First-principles data

Compound; Symmetry; System; Theory; Result
orthorhombic Mo3Nb2Ta; #38; -; HSE12s; average DOS within approximately ±0.2 eV of the Fermi level 0.574 states/eV per atom
tetragonal Al3NiLa; #119; lattice parameters set to LaNiGa3 values; HSE; average DOS within approximately ±0.2 eV of the Fermi level 0.390 states/eV per atom
cubic PtNbTa2; #225; -; HSE; "average DOS within approximately ±0.2 eV of the Fermi level 0.729 states/eV per atom; ⟨vF⟩ 4.175 10⁵ m/s"
orthorhombic WTaN2; #26; -; OFR2; average DOS within approximately ±0.2 eV of the Fermi level 0.581 states/eV per atom
monoclinic HgSn2MgTe4; #10; -; GGA-PBEsol; average DOS within approximately ±0.2 eV of the Fermi level 0.307 states/eV per atom
orthorhombic PdNi2S4; #65; -; r²SCAN; average DOS within approximately ±0.2 eV of the Fermi level 0.504 states/eV per atom
tetragonal Cu3Nb; #139; lattice parameters set to NbAl3 values; LDA; "average DOS within approximately ±0.2 eV of the Fermi level 1.091 states/eV per atom; ⟨vF⟩ 2.547 10⁵ m/s"
hexagonal RhAu; #187; -; GGA-PBEsol; "average DOS within approximately ±0.2 eV of the Fermi level 1.535 states/eV per atom; ⟨vF⟩ 2.909 10⁵ m/s; spin polarization ratio near the Fermi energy -29.29 %; largest atomic spin magnetic moment 0.465 Bohr magnetons; intraband plasma frequency ωp (isotropic average) 6.156 eV; ωp (basal plane) 6.252 eV"
Ti4C5; I4/m; -; r²SCAN+SOC; average DOS within approximately ±0.2 eV of the Fermi level 0.352 states/eV per atom
cubic Co4RhNb; #216; -; LDA; "average DOS within approximately ±0.2 eV of the Fermi level 1.815 states/eV per atom; spin polarization ratio near the Fermi energy -53.07 %; largest atomic spin magnetic moment 1.061 Bohr magnetons"
C54 TiGe2; Fddd; +1% biaxial strain in the (001) plane, other dimensions held; MS-PBEl; "average DOS within approximately ±0.2 eV of the Fermi level 0.355 states/eV per atom; E_strained − E_unstrained 2.715 meV/atom; direction-averaged in-plane stress σip (positive for tension) 2.852 GPa"
Sc2Ag2C; R-3m; -; vdW-DF-cx; average DOS within approximately ±0.2 eV of the Fermi level 0.463 states/eV per atom
tetragonal CoNb2; #140; -; optB88-vdW; average DOS within approximately ±0.2 eV of the Fermi level 0.939 states/eV per atom
tetragonal GaInZn2; #123; -; GGA-PBEsol; average DOS within approximately ±0.2 eV of the Fermi level 0.351 states/eV per atom
V3Mo2Rh; P4/mmm; on the lattice of Ta3Mo2Rh; rSCAN; average DOS within approximately ±0.2 eV of the Fermi level 0.862 states/eV per atom
cubic Nb3ZrC4; #221; -; GGA-PBEsol; average DOS within approximately ±0.2 eV of the Fermi level 0.324 states/eV per atom